DFT results

With PBEsol, we obtain for D022 MoNi₃ a density of 9.868 g/cc, an avg. NN distance r_NN of 2.500 angstrom, a unit cell dimension a of 3.536 angstrom, a c-axis lattice parameter of 7.323 angstrom and an average nearest-neighbor distance at the 12-coordinate Ni site of 2.530 angstrom.
With r2SCAN, we obtain for Sn₂CSi [R3m] a density of 5.899 g/cc, an avg. NN distance r_NN of 2.484 angstrom, a unit cell dimension a of 3.244 angstrom, a c-axis lattice parameter of 51.44 angstrom and an average nearest-neighbor distance at the 4-coordinate C site of 2.120 angstrom.
With r2SCAN, we obtain for HgPt3Al8 [Pm-3m] a density of 7.762 g/cc, an avg. NN distance r_NN of 2.567 angstrom, a unit cell dimension a of 5.984 angstrom and an average nearest-neighbor distance at the 8-coordinate Hg site of 2.711 angstrom.
With PBEsol, we obtain for Zn2ScPd2 [C2/m] a density of 8.354 g/cc, an avg. NN distance r_NN of 2.611 angstrom, a unit cell dimension a of 7.599 angstrom, a cell parameter along the b axis of 4.480 angstrom, a c-axis lattice parameter of 4.899 angstrom and a conventional unit-cell parameter β of 112.1 °.